DFT results

ilmenite-type CaTiO3, stress-free, space group R-3 by r2SCAN+rVV10 (remark: not checked against measurements; the ilmenite-type cell's phonons weren't tested) => mean bond length of Ca 2.327 Å, effective coordination number of Ca 5.8, mean bond length of Ti 1.947 Å, effective coordination number of Ti 5.4